Calculated properties

| Crystal | System | Method | Remark | Vacuum level at the polarization's positive face minus that at its negative face [eV] |
|---|---|---|---|---|
| slab model of the orthorhombic Pca21 HfO$_2$ (111) surface (free-standing, 3 cation layers) | polar axis: c, adsorbed H$_2$O: 4 per face, cell area: 45 Å² | LDA on r²SCAN+rVV10 geometries | not checked against measurements; some molecules are loosely bound and turn easily; sensitive to the arrangement of H | -2.35 |